HSE predicts that a (11-20)-oriented surface of CoPt2Ni (R-3m, rhombohedral) (6.7 Å film) has a density of states within about 0.2 eV of the Fermi level of 0.274 states/eV per atom, a spin polarisation near the Fermi level of 18.34 % and a largest spin moment on one atom of 2.439 μB.
r²SCAN predicts that the Ge_O defect in rutile tin dioxide (25% Ge) (remark: doubtful) has a refractive index at 589 nm of 2.349.